First-principles data

Calculations on D024 Ni3Ti (relaxed using the r2SCAN functional) with LAK + Boltzmann transport with a constant relaxation time (remark: the same calculation in r2SCAN missed its lab check on Hall coefficients for a constant mean free path; a component's sign depends on the scattering that is assumed) yield a 295 K ordinary Hall coeff. (low field, B along a, − for electrons, + for holes) of 30.1 ×10⁻¹⁰ m³/C, an ordinary Hall coefficient R0 in the low-field limit (T = 295 K, H ∥ c, negative for electrons) of 81.1 ×10⁻¹⁰ m³/C and an ordinary ⟨RH⟩ (295 K, B → 0, orientation average) of 47.1 ×10⁻¹⁰ m³/C.

With HSE06 + Boltzmann transport with a constant mean free path, we obtain for Ni4CaB (space group P6/mmm) (relaxed using the r2SCAN functional) (remark: the same calculation in r2SCAN missed its lab check) a 295 K ordinary Hall coeff. (low field, B along a, − for electrons, + for holes) of -3.24 ×10⁻¹⁰ m³/C, an ordinary Hall coefficient R0 in the low-field limit (T = 295 K, H ∥ c, negative for electrons) of 3.59 ×10⁻¹⁰ m³/C and an ordinary ⟨RH⟩ (295 K, B → 0, orientation average) of -0.960 ×10⁻¹⁰ m³/C.

With r2SCAN + Boltzmann transport with a constant relaxation time, we obtain for Al4Zr3C6 (space group R-3m) (relaxed using the r2SCAN functional) (remark: this method missed its lab check on Hall coefficients for a constant mean free path; a component's sign depends on the scattering that is assumed; may not be converged; so anisotropic that a polycrystal's value can lie far from the mean) a 295 K ordinary Hall coeff. (low field, B along a, − for electrons, + for holes) of 2.19 ×10⁻¹⁰ m³/C, an ordinary Hall coefficient R0 in the low-field limit (T = 295 K, H ∥ c, negative for electrons) of -2.55 ×10⁻¹⁰ m³/C and an ordinary ⟨RH⟩ (295 K, B → 0, orientation average) of 0.612 ×10⁻¹⁰ m³/C.

With LAK + Boltzmann transport with a constant mean free path, we obtain for PbAu2P2 (space group Cmcm) (r²SCAN meta-GGA geometry, axes labelled b, c, a from longest to shortest) (remark: the same calculation in r2SCAN missed its lab check) a 295 K ordinary Hall coeff. (low field, B along a, − for electrons, + for holes) of 2.31 ×10⁻¹⁰ m³/C, a weak-field ordinary Hall coefficient at 295 K with the magnetic field along the b axis of -1.02 ×10⁻¹⁰ m³/C, an ordinary Hall coefficient R0 in the low-field limit (T = 295 K, H ∥ c, negative for electrons) of 1.33 ×10⁻¹⁰ m³/C and an ordinary ⟨RH⟩ (295 K, B → 0, orientation average) of 0.871 ×10⁻¹⁰ m³/C.

With HSE06 + Boltzmann transport with a constant mean free path, we obtain for tetragonal molybdenum disilicide (relaxed using the r2SCAN functional) (remark: the same calculation in r2SCAN missed its lab check) a 295 K ordinary Hall coeff. (low field, B along a, − for electrons, + for holes) of -20.4 ×10⁻¹⁰ m³/C, an ordinary Hall coefficient R0 in the low-field limit (T = 295 K, H ∥ c, negative for electrons) of 64.8 ×10⁻¹⁰ m³/C and an ordinary ⟨RH⟩ (295 K, B → 0, orientation average) of 8.03 ×10⁻¹⁰ m³/C.

Calculations on Sr2PbGe2 (space group Cmmm) (r2SCAN structure, axes a < c < b) with r2SCAN + Boltzmann transport with a constant relaxation time (remark: this method missed its lab check on Hall coefficients for a constant mean free path; a component's sign depends on the scattering that is assumed) yield a 295 K ordinary Hall coeff. (low field, B along a, − for electrons, + for holes) of 1.15 ×10⁻¹⁰ m³/C, a weak-field ordinary Hall coefficient at 295 K with the magnetic field along the b axis of -0.640 ×10⁻¹⁰ m³/C, an ordinary Hall coefficient R0 in the low-field limit (T = 295 K, H ∥ c, negative for electrons) of 2.63 ×10⁻¹⁰ m³/C and an ordinary ⟨RH⟩ (295 K, B → 0, orientation average) of 1.05 ×10⁻¹⁰ m³/C.

With HSE06 + Boltzmann transport with a constant mean free path, we obtain for Cu4Na3S4 (space group Pbam) (r2SCAN-optimized geometry with lattice parameters c < a < b) (remark: the same calculation in r2SCAN missed its lab check; the mean Hall coefficient's sign depends on the scattering that is assumed; so anisotropic that a polycrystal's value can lie far from the mean; numerically unsure, as it hardly conducts in one direction) a 295 K ordinary Hall coeff. (low field, B along a, − for electrons, + for holes) of 53.3 ×10⁻¹⁰ m³/C, a weak-field ordinary Hall coefficient at 295 K with the magnetic field along the b axis of 34.0 ×10⁻¹⁰ m³/C, an ordinary Hall coefficient R0 in the low-field limit (T = 295 K, H ∥ c, negative for electrons) of 105 ×10⁻¹⁰ m³/C and an ordinary ⟨RH⟩ (295 K, B → 0, orientation average) of 64.0 ×10⁻¹⁰ m³/C.

With r2SCAN + Boltzmann transport with electron-phonon scattering, we obtain for HfAu3 (space group Pmmn) (axes a < c < b) (remark: this method missed its lab check on Hall coefficients for a constant mean free path; so anisotropic that a polycrystal's value can lie far from the mean) a 295 K ordinary Hall coeff. (low field, B along a, − for electrons, + for holes) of -3.60 ×10⁻¹⁰ m³/C, a weak-field ordinary Hall coefficient at 295 K with the magnetic field along the b axis of -1.27 ×10⁻¹⁰ m³/C, an ordinary Hall coefficient R0 in the low-field limit (T = 295 K, H ∥ c, negative for electrons) of -1.17 ×10⁻¹⁰ m³/C, an ordinary ⟨RH⟩ (295 K, B → 0, orientation average) of -2.01 ×10⁻¹⁰ m³/C and a μ_Hall (295 K, e-ph scattering only, from direction-averaged quantities) of 9.7 cm²/(V s).

With HSE06 + Boltzmann transport with a constant mean free path, we obtain for Rh5Ca2B4 (space group Fmmm) (relaxed using the r2SCAN functional, a the shortest axis and c the longest) (remark: the same calculation in r2SCAN missed its lab check) a 295 K ordinary Hall coeff. (low field, B along a, − for electrons, + for holes) of 1.44 ×10⁻¹⁰ m³/C, a weak-field ordinary Hall coefficient at 295 K with the magnetic field along the b axis of 7.09 ×10⁻¹⁰ m³/C, an ordinary Hall coefficient R0 in the low-field limit (T = 295 K, H ∥ c, negative for electrons) of 4.98 ×10⁻¹⁰ m³/C and an ordinary ⟨RH⟩ (295 K, B → 0, orientation average) of 4.50 ×10⁻¹⁰ m³/C.

Calculations on Nb3Se4 (space group P63/m) (r2SCAN structure) with r2SCAN + Boltzmann transport with a constant relaxation time (remark: this method missed its lab check on Hall coefficients for a constant mean free path; the mean Hall coefficient's sign depends on the scattering that is assumed; so anisotropic that a polycrystal's value can lie far from the mean) yield a 295 K ordinary Hall coeff. (low field, B along a, − for electrons, + for holes) of -12.9 ×10⁻¹⁰ m³/C, an ordinary Hall coefficient R0 in the low-field limit (T = 295 K, H ∥ c, negative for electrons) of 37.3 ×10⁻¹⁰ m³/C and an ordinary ⟨RH⟩ (295 K, B → 0, orientation average) of 3.81 ×10⁻¹⁰ m³/C.

Calculations on Ag2Sr3 (space group R-3) (relaxed using the r2SCAN functional) with r2SCAN + Boltzmann transport with a constant relaxation time (remark: this method missed its lab check on Hall coefficients for a constant mean free path) yield a 295 K ordinary Hall coeff. (low field, B along a, − for electrons, + for holes) of -4.74 ×10⁻¹⁰ m³/C, an ordinary Hall coefficient R0 in the low-field limit (T = 295 K, H ∥ c, negative for electrons) of -2.60 ×10⁻¹⁰ m³/C and an ordinary ⟨RH⟩ (295 K, B → 0, orientation average) of -4.03 ×10⁻¹⁰ m³/C.

With LAK + Boltzmann transport with a constant mean free path, we obtain for Re3Ge7 (space group Cmcm) (relaxed using the r2SCAN functional, a the shortest axis and c the longest) (remark: the same calculation in r2SCAN missed its lab check; so anisotropic that a polycrystal's value can lie far from the mean) a 295 K ordinary Hall coeff. (low field, B along a, − for electrons, + for holes) of -68.2 ×10⁻¹⁰ m³/C, a weak-field ordinary Hall coefficient at 295 K with the magnetic field along the b axis of -6.82 ×10⁻¹⁰ m³/C, an ordinary Hall coefficient R0 in the low-field limit (T = 295 K, H ∥ c, negative for electrons) of -3.26 ×10⁻¹⁰ m³/C and an ordinary ⟨RH⟩ (295 K, B → 0, orientation average) of -26.1 ×10⁻¹⁰ m³/C.

Calculations on LaIr5 (space group P6/mmm) (r2SCAN structure) with LAK + Boltzmann transport with a constant mean free path (remark: the same calculation in r2SCAN missed its lab check) yield a 295 K ordinary Hall coeff. (low field, B along a, − for electrons, + for holes) of 1.20 ×10⁻¹⁰ m³/C, an ordinary Hall coefficient R0 in the low-field limit (T = 295 K, H ∥ c, negative for electrons) of 2.35 ×10⁻¹⁰ m³/C and an ordinary ⟨RH⟩ (295 K, B → 0, orientation average) of 1.58 ×10⁻¹⁰ m³/C.

Calculations on CuHf5Sb3 (space group P63/mcm) (relaxed using the r2SCAN functional) with LAK + Boltzmann transport with a constant mean free path (remark: the same calculation in r2SCAN missed its lab check; so anisotropic that a polycrystal's value can lie far from the mean) yield a 295 K ordinary Hall coeff. (low field, B along a, − for electrons, + for holes) of 3.65 ×10⁻¹⁰ m³/C, an ordinary Hall coefficient R0 in the low-field limit (T = 295 K, H ∥ c, negative for electrons) of -20.4 ×10⁻¹⁰ m³/C and an ordinary ⟨RH⟩ (295 K, B → 0, orientation average) of -4.36 ×10⁻¹⁰ m³/C.

Calculations on Pt2Mo (space group Immm) (relaxed using the r2SCAN functional, a the shortest axis and c the longest) with r2SCAN+SOC + Boltzmann transport with a constant mean free path (remark: the same calculation in r2SCAN missed its lab check; the lattice has imaginary phonons at 295 K in one or more functionals; so anisotropic that a polycrystal's value can lie far from the mean) yield a 295 K ordinary Hall coeff. (low field, B along a, − for electrons, + for holes) of 1.52 ×10⁻¹⁰ m³/C, a weak-field ordinary Hall coefficient at 295 K with the magnetic field along the b axis of 0.625 ×10⁻¹⁰ m³/C, an ordinary Hall coefficient R0 in the low-field limit (T = 295 K, H ∥ c, negative for electrons) of 1.26 ×10⁻¹⁰ m³/C and an ordinary ⟨RH⟩ (295 K, B → 0, orientation average) of 1.14 ×10⁻¹⁰ m³/C.

Calculations on B2 AlIr (space group Pm-3m) (relaxed using the r2SCAN functional) with HSE06 + Boltzmann transport with a constant relaxation time (remark: the same calculation in r2SCAN missed its lab check on Hall coefficients for a constant mean free path; the mean Hall coefficient's sign depends on the scattering that is assumed) yield a 295 K ordinary Hall coeff. (low field, − for electrons, + for holes) of -0.042 ×10⁻¹⁰ m³/C.